Computed values

Crystal; Method; Remark; Result
glassy 47.4HfO2·37SiO2·15.6Al2O3; r2SCAN with HSE06's shift; a learned potential made the glass; "calculated Tauc gap 5.836 eV; refractive index at 633 nm 1.777"
glassy 46GeO2·54TeO2; r2SCAN+rVV10; a learned potential made the glass; "mean Born charge (Ge) 3.71 e; mean Born charge (O) -1.97 e; mean Born charge (Te) 4.15 e"
glassy 77.3ZrO2·12.3Ta2O5·10.4La2O3; r2SCAN meta-GGA; a learned potential made the glass; static dielectric constant 20.853
glassy 12.2Y2O3-22Al2O3-65.8SiO2 (mol%); r2SCAN+rVV10; a learned potential made the glass; "harmonic heat capacity (100 K) 0.235 J/(g K); harmonic heat capacity (150 K) 0.373 J/(g K); harmonic heat capacity (200 K) 0.488 J/(g K); harmonic heat capacity (250 K) 0.581 J/(g K); harmonic heat capacity (300 K) 0.657 J/(g K); harmonic heat capacity (400 K) 0.768 J/(g K)"